Calculations on a surface Al atom (bonded to 3 N, and to F of the adsorbate; 0.1 Å above the adsorbate-free surface's top heavy atom; one of 3 alike) beside reacted hexafluorobutadiene (split into 3 × F (on Al) and C4F3 (on Al and N)) on bare AlN(10-10) surface (surface coverage 1.08 nm⁻²) with PBEsol ΔSCF on r²SCAN+rVV10 geometries (remark: its lab check passed, but had no case like this; its calibration, in a metal, may not carry over; other products may be lower) yield a binding energy Eb of the aluminum 2p3/2 level with respect to the vacuum level of the surface without adsorbates (calibrated to one measured line) of 77.98 eV. With r²SCAN ΔSCF on r²SCAN+rVV10 geometries, we obtain for a surface Al atom (bonded to 5 O, and to Cl of the adsorbate; 1.6 Å below the adsorbate-free surface's top heavy atom) beside reacted SiH2Cl2 (split into ClH2Si (on O) and Cl (on Al)) on hydroxylated α-Al2O3(1-102) surface with 4.1 terminal and 4.1 bridging OH groups per nm² (surface coverage 0.82 nm⁻²) (remark: its lab check passed, but had no case like this; its calibration, in a metal, may not carry over; other products may be lower) a binding energy Eb of the aluminum 2p3/2 level with respect to the vacuum level of the surface without adsorbates (calibrated to one measured line) of 79.29 eV. Calculations on a surface Al atom (bonded to 9 Al, and to O of the adsorbate; 0.1 Å above the adsorbate-free surface's top heavy atom; one of 2 alike) beside reacted CO2 (split into O (on Al) and CO (on Al)) on adsorbate-free Al(111) (surface coverage 0.91 nm⁻²) with r²SCAN ΔSCF on r²SCAN+rVV10 geometries (remark: its lab check passed, but had no case like this; other products may be lower) yield an Al 2p3/2 BE (vs. EF, one-point calibration to experiment) of 73.10 eV, an Al 2p3/2 binding energy shift relative to the substrate peak of 0.45 eV, an initial-state Al 2p3/2 chemical shift referenced to the substrate signal of 0.35 eV and an Al 2p3/2 final-state shift vs. the substrate line of 0.10 eV. With r²SCAN ΔSCF on r²SCAN+rVV10 geometries, we obtain for an Al atom (in C4H10AlO; bonded to O and C, and to 3 O of the surface) of the adsorbed product of the step O-H* + AlMe2(OiPr) → O-AlMe(OiPr)* + CH4 on hydroxylated (010) face of beta-Ga2O3 bearing 5.8 terminal and 5.8 bridging OH groups per square nanometer (surface coverage 0.73 nm⁻²) (remark: its lab check passed, but had no case like this; its calibration, in a metal, may not carry over; the product may have lower forms) a binding energy Eb of the aluminum 2p3/2 level with respect to the vacuum level of the surface without adsorbates (calibrated to one measured line) of 78.94 eV. With r²SCAN ΔSCF on r²SCAN+rVV10 geometries, we obtain for an Al atom (in AlCl2; bonded to 2 Cl, and to 2 Ge of the surface) of the adsorbed product of the step AlCl3 → AlCl2* + Cl* on pristine p(2×2)-reconstructed Ge(100) with buckled dimers (surface coverage 0.78 nm⁻²) (remark: its lab check passed, but had no case like this; its calibration, in a metal, may not carry over; the product may have lower forms) a binding energy Eb of the aluminum 2p3/2 level with respect to the vacuum level of the surface without adsorbates (calibrated to one measured line) of 78.35 eV. Calculations on an Al atom (in CH3AlCl; bonded to C and Cl, and to 2 Si of the surface) of reacted AlMe2Cl (split into CH3AlCl (on Si) and CH3 (on Si)) on bare Si(111), with adatoms and rest atoms (2×2) (coverage 0.65 per nm²) with r²SCAN ΔSCF on r²SCAN+rVV10 geometries (remark: its lab check passed, but had no case like this; the real surface's full reconstruction is left out; its calibration, in a metal, may not carry over; other products may be lower) yield a binding energy Eb of the aluminum 2p3/2 level with respect to the vacuum level of the surface without adsorbates (calibrated to one measured line) of 78.22 eV. Calculations on an Al atom (bonded to 3 C, and to O of the surface) of intact adsorbed AlEt3 on clean (001) face of HfO2 in the monoclinic phase (surface coverage 0.95 nm⁻²) with r²SCAN ΔSCF on r²SCAN+rVV10 geometries (remark: its lab check passed, but had no case like this; the surface is metastable, as it has a lower form; its calibration, in a metal, may not carry over; at best metastable, as a reacted form is lower) yield a binding energy Eb of the aluminum 2p3/2 level with respect to the vacuum level of the surface without adsorbates (calibrated to one measured line) of 78.07 eV.